Within DFT (r2SCAN), palladium interstitial in amorphous Ti₃₇Al₂₇C₃₆ (starting positions at the largest voids, after relaxation, mean over sites) (remark: a learned potential made the glass) is found to have a magnetic moment of Pd at its equilibrium site of 0.0 μ_B and a minimum interatomic distance to Pd at its resting site of 2.26 Å.